DFT results

Calculations on the (0001) surface of Li2PdSi (space group P63/mmc) with DFT-r2SCAN yield a workfunction of 2.80 eV.
With DFT-r2SCAN, we obtain for AlGa3Ir4(001) (space group #123) a workfunction of 4.42 eV.
With DFT-r2SCAN, we obtain for BSc2SeSi(11-24) (space group #187) a workfunction of 3.82 eV.
Calculations on B4C3RuSi3(11-20) (space group #156) with DFT-r2SCAN yield a workfunction of 4.89 eV.